## monoclinic Zr2TaTe6 (C2/m)
r2SCAN results
magnetization M: 0.0 Bohr magnetons per atom

## rhombohedral CaAl2As2 (R-3m)
r2SCAN results
lattice contribution to the thermal conductivity at 300 K, maximized over direction (Boltzmann equation, r2SCAN functional): 14.77 W/(m·K)
r2SCAN gain in phonon thermal conductivity at 300 K with all elements monoisotopic: 0.56 %